First-principles data

crystal, system, functional, remark, QTAIM charge of the attacked Sr center [e], Bader charge of the leaving oxygen [e], q_Bader(O of the molecule) [e], partial charge (Bader) on the transferred H [e]
non-crystalline SrTiO3, "reaction Sr-O + H2O → Sr-OH + H-O of one molecule with one Sr-O bond, at one 2.76 Å bond picked for a low transition state, with the attacked Sr bonded to 7 O, and the leaving O to 2 Ti and 2 Sr at angles of 93°, 95° and 135° to the bond, with the molecule beside it, before it reacts", r2SCAN+rVV10, a learned potential made the glass; other bonds change too, 1.65, -1.34, -1.35, 0.62